Simulation summary

Q: What does r2SCAN+rVV10 give for a single Cr adatom at an A step (with a square microfacet) of Cu(111)?
A: The shortest distance to an Cu atom at the bottom of the step is 2.56 Å, the Bader charge at the foot of the step is 0.59 e and the magnitude of the Hirshfeld spin moment at the step's foot is 4.36 μ_B.